crystal; space group; functional; C11 [GPa]; C12 [GPa]; C13 [GPa]; C33 [GPa]; C44 [GPa]
Au₄LuLa₃O₄; I4mm; PBEsol; 157.7; 42.07; 60.96; 126.1; -4.13